Crystal  Space group  System  Theory  Remark  Result
Au4PdCa5  -  thin (110)-oriented layer, thickness t ≈ 8 Å  HSE06  -  density of states within about 0.2 eV of the Fermi energy 0.468 states/eV per atom
RuMoNbC  No. 187  Ta-for-Nb substitution (Ta_Nb), 1-in-8 replacement  HSE06  -  density of states within about 0.4 eV of the Fermi energy 0.462 states/eV per atom
Na2CdSiSe4  I-42m  (001) surface, 9.9 Å film  HSE06  -  surface energy 0.71 J m⁻²
IrZr2P  No. 2  Nb-for-Zr substitution (Nb_Zr) (next to 3 Ir and 4 P), 1-in-16 replacement  optPBE-vdW  doubtful: it includes the strain energy of another functional's geometry  energy of substitution 1.01 eV